Simulation summary

rev-vdW-DF2 predicts that an ordered monolayer of the phosphonic acid C18H39O3P (R-PO(OH)2 → RPO3H* + ½ H2, R = octadecyl) on Nb(110) (clean surface) (4.34 molecules/nm², 1 per cell) (remark: this kind of calculation missed its lab check; such tilts were far too large) has a θ_tilt of the chains (vs surface normal) of 41 deg.
rev-vdW-DF2 gives an ordered monolayer of the phosphonic acid C11H23O3P (R-PO(OH)2 → RPO3H* + H*, R = undec-10-enyl, H* on a surface anion) on clean anatase TiO2(101) surface (2.58 molecules/nm², 1 per cell) (remark: this kind of calculation missed its lab check; such tilts were far too large) a θ_tilt of the chains (vs surface normal) of 64 deg.
rev-vdW-DF2 predicts that an ordered monolayer of the phosphonic acid C12H11O3P (R-PO(OH)2 → RPO3H* + H*, R = biphenyl-4-yl, H* on a surface anion) on bare wurtzite ZnO(10-10) (2.98 molecules/nm², 1 per cell) (remark: this kind of calculation missed its lab check; such tilts were far too large) has a θ_tilt of the chains (vs surface normal) of 44 deg.
rev-vdW-DF2 gives an ordered monolayer of the sulfonic acid C10H5F17O3S (R-SO3H → RSO3* + ½ H2, R = 1H,1H,2H,2H-perfluorodecyl) on bare Al(111) (2.42 molecules per nm², 1 per cell) (remark: this kind of calculation missed its lab check; such tilts were far too large) a θ_tilt of the chains (vs surface normal) of 57 deg.
rev-vdW-DF2 gives an ordered monolayer of the sulfonic acid C10H5F17O3S (R-SO3H → RSO3* + ½ H2, R = 1H,1H,2H,2H-perfluorodecyl) on Mo(110) (clean surface) (2.86 molecules/nm², 1 per cell) (remark: this kind of calculation missed its lab check; such tilts were far too large) a θ_tilt of the chains (vs surface normal) of 48 deg.
rev-vdW-DF2 gives an ordered monolayer of the phosphonic acid C10H6F17O3P (R-PO(OH)2 → RPO3H* + ½ H2, R = 1H,1H,2H,2H-perfluorodecyl) on Rh(111) (clean surface) (2.68 molecules/nm², 1 per cell) (remark: this kind of calculation missed its lab check; such tilts were far too large) a θ_tilt of the chains (vs surface normal) of 49 deg.
rev-vdW-DF2 gives an ordered monolayer of the sulfonic acid C18H38O3S (R-SO3H → RSO3* + H*, R = octadecyl, H* on a surface anion) on bare GeO2(110) in the rutile structure (2.8 molecules/nm², 1 per cell) (remark: this kind of calculation missed its lab check; sensitive to the slab's thickness; such tilts were far too large) a θ_tilt of the chains (vs surface normal) of 59 deg.
rev-vdW-DF2 predicts that an ordered monolayer of the phosphonic acid C11H25O3P (R-PO(OH)2 → RPO3H* + H*, R = undecyl, H* on a surface anion) on bare SnO2(110) in the rutile structure (2.33 molecules/nm², 1 per cell) (remark: this kind of calculation missed its lab check; sensitive to the slab's thickness; such tilts were far too large; protons moved, so the layer isn't quite the equation's product) has a θ_tilt of the chains (vs surface normal) of 65 deg.
rev-vdW-DF2 gives an ordered monolayer of the thiol C11H22S (R-SH → RS* + ½ H2, R = undec-10-enyl) on Ir(111) (clean surface) (3.93 molecules/nm², 1 per cell) (remark: this kind of calculation missed its lab check; such tilts were far too large) a θ_tilt of the chains (vs surface normal) of 47 deg.
rev-vdW-DF2 predicts that an ordered monolayer of the sulfonic acid C4H10O3S (R-SO3H → RSO3* + ½ H2, R = butyl) on bare Ag(111) (4.63 molecules per nm², 1 per cell) (remark: this kind of calculation missed its lab check; such tilts were far too large) has a θ_tilt of the chains (vs surface normal) of 41 deg.
rev-vdW-DF2 predicts that an ordered monolayer of the phosphonic acid C10H6F17O3P (R-PO(OH)2 → RPO3H* + ½ H2, R = 1H,1H,2H,2H-perfluorodecyl) on bare Re(0001) (2.54 molecules per nm², 1 per cell) (remark: this kind of calculation missed its lab check; such tilts were far too large) has a θ_tilt of the chains (vs surface normal) of 55 deg.
rev-vdW-DF2 predicts that an ordered monolayer of the alkene C6H12 (C-H* + R-CH=CH2 → C-CH2CH2R*, R = butyl) on H-terminated diamond(111), with one H on each top C atom (3.65 molecules/nm², 1 per cell) (remark: this kind of calculation missed its lab check; such tilts were far too large) has a θ_tilt of the chains (vs surface normal) of 62 deg.
rev-vdW-DF2 predicts that an ordered monolayer of the carboxylic acid C7HF5O2 (R-COOH → RCOO* + H*, R = pentafluorophenyl, H* on a surface anion) on bare α-Al2O3(0001) (2.56 molecules per nm², 1 per cell) (remark: this kind of calculation missed its lab check; such tilts were far too large) has a θ_tilt of the chains (vs surface normal) of 48 deg.
rev-vdW-DF2 gives an ordered monolayer of the alcohol C10H5F17O (R-OH → RO* + H*, R = 1H,1H,2H,2H-perfluorodecyl, H* on a surface anion) on bare tetragonal SrTiO3(001), TiO2-ended (3.3 molecules per nm², 1 per cell) (remark: this kind of calculation missed its lab check; such tilts were far too large) a θ_tilt of the chains (vs surface normal) of 41 deg.
rev-vdW-DF2 predicts that an ordered monolayer of the sulfonic acid C12H26O3S (R-SO3H → RSO3* + ½ H2, R = dodecyl) on bare Ni(111) (3.85 molecules per nm², 1 per cell) (remark: this kind of calculation missed its lab check; such tilts were far too large) has a θ_tilt of the chains (vs surface normal) of 51 deg.
rev-vdW-DF2 gives an ordered monolayer of the alcohol C18H38O (R-OH → RO* + ½ H2, R = octadecyl) on pristine RuAl(110) (3.99 molecules/nm², 1 per cell) (remark: this kind of calculation missed its lab check; r2SCAN+rVV10's magnetism here may be an artefact; such tilts were far too large) a θ_tilt of the chains (vs surface normal) of 45 deg.